DFT results

Cs2Mg8SbAs5 (space group P4/mmm); HSE06; computed band gap with spin-orbit coupling 1.45 eV
Sc₂Ca₂O₅ (space group Pnma, orthorhombic), H at an interstitial site (Hᵢ); the study of a defect (r2SCAN, against HSE06's band edges); defect's formation energy in mid-gap, under the growth that favours it 1.20 eV